* gas-phase reaction PCl2(OMe) → PCl2 + OMe: PBE0-D3(BJ) d(P-O) to the leaving ligand in the reactant 1.591 Å, total Wiberg-Mayer bond order to the dissociating ligand 0.93, compliance-based force constant of the bond that breaks 488 N/m, q_Bader(LG), reactant (LG = leaving group) -0.74 e, ΔE_elec for dissociation into unrelaxed fragments 370 kJ mol⁻¹